Simulation summary

wülfingite (zinc hydroxide)
functional: an optimally tuned hybrid (PBE-based, with a spin-orbit correction)
calculated band gap indirectness (E_dir − E_g) from the optimally tuned hybrid: 0.00 eV

aluminum phosphide (AlP) (P2/m)
functional: an optimally tuned hybrid (PBE-based)
calculated band gap indirectness (E_dir − E_g) from the optimally tuned hybrid: 0.10 eV
tuned short-range Fock exchange fraction α: 31.4 %
spread of the Wannier function used for tuning: 2.82 Å²

Cd2Zn2Te3Se (C2)
functional: an optimally tuned hybrid (PBE-based, with a spin-orbit correction)
calculated band gap indirectness (E_dir − E_g) from the optimally tuned hybrid: 0.00 eV

Ba6Cd2As2S5 (R-3m)
functional: an optimally tuned hybrid (PBE-based, with a spin-orbit correction)
calculated band gap indirectness (E_dir − E_g) from the optimally tuned hybrid: 0.00 eV

Al2SbAs (P-4m2)
functional: an optimally tuned hybrid (PBE-based, with a spin-orbit correction)
calculated band gap indirectness (E_dir − E_g) from the optimally tuned hybrid: 0.00 eV

GaAlP2 (Pmc21)
functional: an optimally tuned hybrid (PBE-based, with a spin-orbit correction)
calculated band gap indirectness (E_dir − E_g) from the optimally tuned hybrid: 0.21 eV

BaLuCuS3 (Cmcm)
functional: an optimally tuned hybrid (PBE-based, with a spin-orbit correction)
calculated band gap indirectness (E_dir − E_g) from the optimally tuned hybrid: 0.27 eV

Sn3O4F4 (C2/c)
functional: an optimally tuned hybrid (PBE-based, with a spin-orbit correction)
calculated band gap indirectness (E_dir − E_g) from the optimally tuned hybrid: 0.01 eV

wurtzite aluminum arsenide (P63mc)
functional: an optimally tuned hybrid (PBE-based, with a spin-orbit correction)
calculated band gap indirectness (E_dir − E_g) from the optimally tuned hybrid: 0.17 eV

GaTe (R-3m)
functional: an optimally tuned hybrid (PBE-based, with a spin-orbit correction)
calculated band gap indirectness (E_dir − E_g) from the optimally tuned hybrid: 0.45 eV

1T-HfSe2 (P-3m1)
functional: an optimally tuned hybrid (PBE-based, with a spin-orbit correction)
calculated band gap indirectness (E_dir − E_g) from the optimally tuned hybrid: 1.04 eV

CsSi (C2/c)
functional: an optimally tuned hybrid (PBE-based, with a spin-orbit correction)
calculated band gap indirectness (E_dir − E_g) from the optimally tuned hybrid: 0.02 eV